Crystal	Method	Surface energy σ [J/m^2]
NiAs-type RhBi(10-11) surface	r2SCAN	0.78